First-principles data

TlAu(CN)4 (C2/m), gap: HSE06, wavelength: 589, thickness: 500 by r2SCAN with independent particles and HSE06's gap, where absorption reaches 1 per μm (remark: by direct transitions alone, 0.21 eV above the indirect gap) => threshold energy hν for an absorption coefficient of 1 per micron 5.27 eV
LaZn2Ga2 (I4/mmm), temperature: 300 by PET-MAD, anharmonic (SCPH), static frequency at 300 K, on a structure that the potential relaxed and DFT didn't => static ω(Γ) of the lowest optical branch at T = 300 K (SCPH, MLIP) 51 cm^-1